Calculated properties

tin sulfide (SnS) in Cmc2_1, No. 36, isolated sheet, layer count 5 | DFT-r2SCAN | electron affinity χ: 3.4 eV; vs measured: SnS (Pnma): electron affinity 3.65 eV (single crystal, 300 K, XPS and IPES)
Mg2GeSiN4 in Pmn21, (110) surface, 8.4 Å film | DFT-HSE06 | electron affinity χ: 2.2 eV
ScPS4, Sn substituting for Sc in a sheet, 1 in 6 | DFT-PBEsol | electron affinity χ: 5.6 eV
lanthanum copper oxide (LaCuO3) in Ama2, No. 40, (010) slab, 19.0 Å thick film | DFT-HSE06 | electron affinity χ: 3.7 eV
tin titanium oxide (SnTiO3), isolated sheet | DFT-r2SCAN | electron affinity χ: 3.2 eV
Cd3S2Se in Cc, (010) surface, 10.9 Å film | BLYP+D3 | electron affinity χ: 4.0 eV
RbNaCdO2 in C2/c, (001) surface, 4.8 Å film | DFT-PBEsol | electron affinity χ: 1.8 eV
RbHgSbSe3 in P2_1/c, No. 14, (001) slab, 12.6 Å thick film | DFT-r2SCAN | electron affinity χ: 2.8 eV